VMo2 (No. 11)
functional: rMS-RPBEl
DOS near EF (about ±0.2 eV): 0.615 states/eV per atom

RuCo3GeSi3 (No. 146), -3% biaxial strain in the (0001) plane, other dimensions held
functional: DFT-LDA
DOS near EF (about ±0.2 eV): 0.718 states/eV per atom
largest atomic spin magnetic moment: 0.002 μB

V2Rh3 (No. 139)
functional: DFT-LDA
DOS near EF (about ±0.2 eV): 1.250 states/eV per atom

Ca2Ni6SnC (No. 166), +2.4% biaxial strain in the (0001) plane
functional: DFT (PBEsol)
remark: doubtful: the average over energy may be far from the value at the Fermi level itself, and can even change the other way
DOS near EF (about ±0.2 eV): 0.557 states/eV per atom